With r²SCAN, we obtain for rhombohedral C₃Fe₁₇Tm₂ (R3̄m) a net moment without 4f moments of 41.80 μB per formula unit, a magnetisation without 4f moments of 1.80 T and a spin polarisation at Fermi level percent without 4f moments of 39.

Calculations on Pr3MnBi5 (P63/mcm) with r²SCAN+rVV10 yield a net moment without 4f moments of 3.89 μB per formula unit, a magnetisation without 4f moments of 0.17 T and a spin polarisation at Fermi level percent without 4f moments of 31.

Calculations on Ho10Mn13C18 (I-43m) with r²SCAN yield a net moment without 4f moments of 5.09 μB per formula unit, a magnetisation without 4f moments of 0.11 T and a spin polarisation at Fermi level percent without 4f moments of -14.

Calculations on hexagonal BCo₄Nd (P6/mmm) with r²SCAN yield a net moment without 4f moments of 4.4 μB per formula unit, a magnetisation without 4f moments of 0.67 T and a spin polarisation at Fermi level percent without 4f moments of -31.

Calculations on orthorhombic Co₂Dy₆Ga (Immm) with r²SCAN yield a net moment without 4f moments of 0.00 μB per formula unit.

Calculations on Nd3MnGaS7 (P63) with r²SCAN yield a net moment without 4f moments of 0.00 μB per formula unit.

With r²SCAN, we obtain for hexagonal C₁₅Dy₁₂Mn₅ (P6̄2m) a net moment without 4f moments of 2.5 μB per formula unit, a magnetisation without 4f moments of 0.061 T and a spin polarisation at Fermi level percent without 4f moments of -30.

With r²SCAN+U, we obtain for tetragonal Ba₂Cu₃HoO₆ (P4/mmm) a net moment without 4f moments of 0.00 μB per formula unit.

Calculations on Tl3Nd2NpS6 (C2/m) with r²SCAN+rVV10 yield a net moment without 4f moments of 0.00 μB per formula unit.

Calculations on triclinic CuO₁₄S₂Tb₂Te₂ (P1̄) with r²SCAN+U yield a net moment without 4f moments of 0.00 μB per formula unit.

With r²SCAN, we obtain for monoclinic IrO₇Sm₃ (Pm) a net moment without 4f moments of 0.00 μB per formula unit.

Calculations on orthorhombic Cu₂Nd₂O₅ (Pbam) with r²SCAN yield a net moment without 4f moments of 0.00 μB per formula unit.

With r²SCAN, we obtain for orthorhombic Cr₆Ge₆Ho (Amm2) a net moment without 4f moments of 0.00 μB per formula unit.

Calculations on monoclinic F₇HoIr (P2₁) with r²SCAN yield a net moment without 4f moments of 1 μB per formula unit and a magnetisation without 4f moments of 0.092 T.

With r²SCAN+U, we obtain for h-MnO₃Tm a net moment without 4f moments of 1.33 μB per formula unit and a magnetisation without 4f moments of 0.26 T.

With r²SCAN+U, we obtain for ErCrTeO6 (P-31c) a net moment without 4f moments of 0.00 μB per formula unit.

With r²SCAN, we obtain for Ba3DyRu2O9 (P63/mmc) a net moment without 4f moments of 0.00 μB per formula unit.

With r²SCAN, we obtain for monoclinic Fe₁₂P₇Tb₂ (Pm) a net moment without 4f moments of 4.16 μB per formula unit, a magnetisation without 4f moments of 0.18 T and a spin polarisation at Fermi level percent without 4f moments of -15.

Calculations on quadruple perovskite Cu₃Mn₄O₁₂Sm with r²SCAN+U (remark: 4f levels left out) yield a net moment without 4f moments of 10.00 μB per formula unit, a magnetisation without 4f moments of 0.60 T and a spin polarisation at Fermi level percent without 4f moments of 100.

With r²SCAN, we obtain for PmAg2PuO6 (R-3) a net moment without 4f moments of 0.00 μB per formula unit.

With r²SCAN, we obtain for monoclinic CFe₂Si₂Tb₂ (C2/m) a net moment without 4f moments of 0.00 μB per formula unit.

With r²SCAN, we obtain for Th2Zn17-type Fe₁₇Pr₂ a net moment without 4f moments of 43.74 μB per formula unit, a magnetisation without 4f moments of 1.88 T and a spin polarisation at Fermi level percent without 4f moments of -57.

Calculations on rhombohedral Na₄Pm₃PuS₈ (R3̄m) with r²SCAN yield a net moment without 4f moments of 5 μB per formula unit and a magnetisation without 4f moments of 0.15 T.

With r²SCAN, we obtain for orthorhombic DyFe₆Ga₆ (Immm) a net moment without 4f moments of 13.09 μB per formula unit, a magnetisation without 4f moments of 0.83 T and a spin polarisation at Fermi level percent without 4f moments of 47.